First-principles data

Al2S2BrI (Pmm2)
functional: HSE06+D3
lowest optical phonon at the zone centre (negative if imaginary): 64.84 cm⁻¹

Mg2GeS4 (Fd-3m)
functional: SevenNet-0+D3(BJ) (machine-learned potential)
lowest optical phonon at the zone centre (negative if imaginary): 97.53 cm⁻¹